compound	case	method	remark	solute binding energy at the most stable site relative to a substitutional site in bulk RuAl, negative if bound [eV]
substitutional Si on the Ru sublattice at the Σ7 (321)/[$\bar{1}$11] STGB in CsCl-type RuAl	Γ = 1/1.00 atoms/nm²	DFT-PBEsol	not checked against measurements	-1.05